First-principles data

## In<sub>2</sub>AlPAs<sub>2</sub> [Pm]
r2SCAN+rVV10 results
remark: doubtful: it includes the strain energy of another functional's geometry
ΔH<sub>f</sub>: -0.42 eV/atom

## intermetallic MnPt<sub>4</sub>Ni<sub>4</sub> [I4/mmm]
r2SCAN results
ΔH<sub>f</sub>: -0.19 eV/atom

## Co8In [I4/mmm]
PBEsol results
ΔH<sub>f</sub>: 0.08 eV/atom

## ScGeTe<sub>3</sub> [P2<sub>1</sub>/m]
rVV10 results
ΔH<sub>f</sub>: -0.58 eV/atom

## Cd<sub>6</sub>ZnSe<sub>3</sub>Te<sub>4</sub> [Cm]
PET-OMat-S (machine-learned potential) results
ΔH<sub>f</sub>: -0.53 eV/atom

## Mg<sub>2</sub>Y<sub>2</sub>Rh<sub>4</sub>SnSi<sub>3</sub> [Cm]
PBEsol results
ΔH<sub>f</sub>: -0.84 eV/atom

## iridium platinum germanide IrPtGe<sub>2</sub> [P2<sub>1</sub>/m]
r2SCAN results
ΔH<sub>f</sub>: -0.45 eV/atom

## BaSb<sub>2</sub>Al<sub>2</sub>O<sub>7</sub> [R32]
r2SCAN results
ΔH<sub>f</sub>: -2.61 eV/atom